Computed values

Formula, Case, Theory, "Shortest hydrogen bond (O-H···O, from the adsorbate's H to the acceptor) [Å]", Largest change in O-H bond length on adsorption [Å], Largest change in O-O bond length on adsorption [Å]
HO2 adsorbed on the α-cristobalite SiO2 (101) surface (4.9 single silanols nm⁻²), "not dissociated, surface concentration 0.61E14 cm-2", r2SCAN+rVV10, 1.61, 0.033, -0.008